Simulation summary

crystal & space group & theory & calculated Eg^dir [eV] & mh* (harmonic average over directions) [mₑ] \\
\hline
hexagonal LiSr₂CuSb₂ & P-6m2 & HSE06 hybrid DFT & 1.368 & 0.156 \\
tetragonal GaGe₂P & I-42d & HSE06 hybrid DFT & 1.210 & 0.153 \\